tantalum silicide (Ta2Si) (space group #140), V_Ta⁰, in the tantalum-rich limit / DFT-r2SCAN / energy of formation: 3.27 eV
Co6GaAl5 (space group Cmmm), neutral Al vacancy, site 4i at 0 0.17 0, Al-rich / DFT-r2SCAN (remark: ends as Co on Al's site beside a vacancy of Co) / energy of formation: 2.85 eV
perovskite LaScO3, V_La⁰, in the lanthanum-rich limit / DFT-r2SCAN / energy of formation: 13.00 eV
dysprosium indium nitride (Dy3InN) (space group #221), V_In⁰, in the indium-rich limit / DFT-r2SCAN / energy of formation: 4.77 eV
intermetallic LaPtIn (space group #189), V_Pt⁰, under Pt-rich growth conditions, 1a site at x = 0, y = 0, z = 0 / DFT-r2SCAN / energy of formation: 2.46 eV
intermetallic Ca6Ni2Ag (space group #71), V_Ag⁰, Wyckoff position 2d at (0.5, 0, 0.5), in the Ag-rich limit / DFT-r2SCAN / energy of formation: 0.81 eV
strontium copper oxide (SrCu2O3) (space group #65), V_O⁰, 4j, frac. coords. 0 0.17 0.5, μ_O at the O-rich limit / DFT-r2SCAN / energy of formation: 2.64 eV
barium calcium rhodium oxide (Ba3CaRhO6) (space group #167), V_Ca⁰, in the calcium-rich limit / DFT-r2SCAN / energy of formation: 6.82 eV
Ca3Al3SbSi2O14 (space group #150), V_Ca⁰, in the calcium-rich limit / DFT-r2SCAN / energy of formation: 10.88 eV
intermetallic ErPdSn (space group #189), V_Sn⁰, in the tin-rich limit / DFT-r2SCAN (remark: ends as Pd on Sn's site beside a vacancy of Pd) / energy of formation: 2.38 eV
strontium scandium chromium oxide (Sr3ScCrO6) (space group #167), V_Sc⁰, in the scandium-rich limit / r²SCAN+U / energy of formation: 9.25 eV
intermetallic CaCuBi (space group #194), V_Cu⁰, in the copper-rich limit / r²SCAN+rVV10 / energy of formation: -0.47 eV
Y2Ni3Si5 (space group Ibam), neutral Si vacancy, site 8g at 0 0.24 0.25, Si-rich / DFT-r2SCAN / energy of formation: 1.52 eV
α-ZrW2O8, V_W⁰, under W-rich growth conditions, 4a site at x = 0.59, y = 0.59, z = 0.59 / DFT-r2SCAN / energy of formation: 12.89 eV
L12 ScAl3, V_Al⁰, in the aluminum-rich limit / DFT-r2SCAN / energy of formation: 1.52 eV
SmMgPt (space group P-62m), neutral Pt vacancy, site 2d at 1/3 2/3 0.5, Pt-rich / DFT-r2SCAN / energy of formation: 3.08 eV
Rb2Cu(H2P2O7)2·2H2O (space group #2), V_H⁰, Wyckoff position 2i (0.25, 0.46, 0.03), H-rich limit / DFT-r2SCAN / energy of formation: 2.19 eV
scandium copper germanide (ScCuGe) (space group #189), V_Cu⁰, in the copper-rich limit / DFT-r2SCAN / energy of formation: 1.21 eV
Mg2HgZn2Se5 (space group I-4m2), neutral Mg vacancy, Mg-rich / r²SCAN+rVV10 / energy of formation: 5.24 eV
barium iron arsenide (BaFe2As2) (space group #139), V_As⁰, in the arsenic-rich limit / DFT-r2SCAN / energy of formation: 3.58 eV
intermetallic Ru3Sn7 (space group #229), V_Sn⁰, 16f (0.16, 0.16, 0.16), under tin-rich growth conditions / DFT-r2SCAN / energy of formation: 2.30 eV
manganese iron germanide (MnFeGe) (space group #164), V_Fe⁰, in the iron-rich limit / DFT-r2SCAN / energy of formation: -0.24 eV
lanthanum phosphide (LaP5) (space group #11), V_P⁰, Wyckoff position 2e at (0.56, 0.25, 0.34), P-rich limit / DFT-r2SCAN / energy of formation: 1.23 eV
delta-Ni2Al3, V_Ni⁰, in the nickel-rich limit / DFT-r2SCAN / energy of formation: 2.14 eV
intermetallic SrNiRhSn2 (space group #129), V_Sn⁰, Sn-rich growth, Wyckoff site 2b at x = 0.75, y = 0.25, z = 0.5 / DFT-r2SCAN / energy of formation: 2.08 eV
Sc3SeS3 (space group #214), V_Sc⁰, in the scandium-rich limit / DFT-r2SCAN / energy of formation: 2.52 eV
L12 Pt3Zn (space group #221), V_Zn⁰, in the zinc-rich limit / DFT-r2SCAN / energy of formation: 2.12 eV
barium iridium oxide (Ba4Ir3O10) (space group #64), V_Ba⁰, 8f (0, 0.04, 0.36), under barium-rich growth conditions / DFT-r2SCAN / energy of formation: 6.22 eV
MgCu4Sn (space group F-43m), neutral Mg vacancy, Mg-rich / DFT-r2SCAN / energy of formation: 1.66 eV
Zn2Si2As3P (space group #5), V_P⁰, in the phosphorus-rich limit / DFT-r2SCAN / energy of formation: 3.37 eV
platinum silicide (Pt3Si) (space group #12), V_Pt⁰, 4g (0, 0.18, 0), platinum-rich growth / DFT-r2SCAN / energy of formation: 1.15 eV
ordered Ga1.5Al0.5O3 (space group #2), V_O⁰, Wyckoff position 2i (0.13, 0.99, 0.25), O-rich limit / DFT-r2SCAN / energy of formation: 4.30 eV